Simulation summary

Al₈In₃LaSb₁₂ (101) (space group P1) was studied in r²SCAN, where its surface energy γ equals 0.52 J/m2. inverse spinel magnesium indate (110) (space group Imma) was studied in r²SCAN, where its surface energy γ equals 1.37 J/m2. Within r²SCAN, the (210) surface of C15 HfW2 (space group Fd-3m) is found to have a surface energy γ of 3.41 J/m2. Cu₂Co₃Ce (213̄1) (space group P6/mmm) was studied in RPBE, where its surface energy γ equals 1.42 J/m2. Ga₂Sr₃Si₂ (001) (space group Immm) was studied in r²SCAN, where its surface energy γ equals 0.44 J/m2. The (02-21) surface of La2Rh3Cu (space group R-3m) was studied in r²SCAN, where its surface energy γ equals 1.35 J/m2. The (11-1) surface of Mg8Hg3ZnS12 (space group P1) was studied in r²SCAN, where its surface energy γ equals 0.55 J/m2. Within r²SCAN, NiTa₁₁Si₂₄ (021) (space group C2) (spin-unpolarized) is found to have a surface energy γ of 2.03 J/m2. ordered Mg₀.₁₂₅Cd₀.₈₇₅BeGe₂P₄ (110) (space group I4̄) was studied in r²SCAN, where its surface energy γ equals 0.86 J/m2. SnGa₂ZnP₄ (103) (space group I4̄2m) was studied in r²SCAN, where its surface energy γ equals 0.92 J/m2. Within r2SCAN+rVV10, Er₂BaSe₄ (111) (space group Pnma) is found to have a surface energy γ of 0.89 J/m2. GaCo₂Nd₂ (001) (space group Immm) was studied in r²SCAN, where its surface energy γ equals 0.79 J/m2. YNaI₄ (010) (space group P2/c) was studied in r²SCAN, where its surface energy γ equals 0.11 J/m2. The (102) surface of Y5Ir3 (space group P4/ncc) was studied in r²SCAN, where its surface energy γ equals 1.35 J/m2. Within r²SCAN, defect chalcopyrite Al₂CdTe₄ (101) (space group I4̄) (remark: may be polar) is found to have a surface energy γ of 0.38 J/m2. Within r²SCAN, Sc₄LiO₅ (100) (space group I4/m) is found to have a surface energy γ of 1.49 J/m2.